First-principles data

Task: estimate the r2SCAN+rVV10 result for an I atom (bonded to Zr; one of 4 alike) of gaseous zirconium tetraiodide (ZrI4) (isolated molecule).
Answer: I-Zr bond distance 2.69 Å

Q: What does PBE0-D3(BJ)//ωB97X-D3(BJ) give for the dissociation of SbOF$_{3}$ into SbF$_{3}$ and O in the gas phase (remark: not checked against measurements)?
A: The bond dissociation energy at 0 K is 1.79 eV.

Task: estimate the PBE0-D3(BJ)//ωB97X-D3(BJ) result for gaseous SbOBr3 (name: tribromooxoantimony) (remark: not checked against measurements).
Answer: vertical ionization potential 10.25 eV, ionization energy (adiabatic) 9.65 eV, EA_vert 2.23 eV, adiabatic EA 3.26 eV and first VDE of the corresponding monoanion 4.00 eV

Q: What does ωB97M-V//ωB97X-D3(BJ) give for gaseous Mo(NMe2)2 (name: bis(dimethylamido)molybdenum)?
A: The electronic energy of the S = 1 state relative to the S = 2 state is 0.31 eV.